Simulation summary

orthorhombic Cd₂ZnI₆ (Ccce) / Meep, on r²SCAN with the gap of HSE06 / WGP extinction ratio at 193 nm: 21.5 dB / WGP transmittance at 193 nm: 36 %
KGdS2 (R-3m), gap: HSE06, wavelength: 193, period: 100, width: 30, height: 150 / Meep, on r²SCAN with the gap of HSE06 / WGP extinction ratio at 193 nm: 30.3 dB / WGP transmittance at 193 nm: 29 %